Computed values

## Ni(111)–In$_2$O$_3$(11−20) (corundum structure) interface
r2SCAN+rVV10 with HSE06 band edges results
electron barrier: -0.27 eV

## Ir on Ga2AsP(110)
r²SCAN results
interface energy: 0.67 J/m²

## tetragonal OsAl$_2$(001) with a cubic Fe(100) overlayer
r2SCAN+rVV10 results
remark: this method failed a lab check: work of separation
work of separation: 3.22 J/m²

## amorphous Al0.6Zr0.4O1.46N0.16 on InAs
dielectric-dependent PBE0 results
remark: a learned potential made the glass; this method failed its lab check
calculated insulator gap: 5.757 eV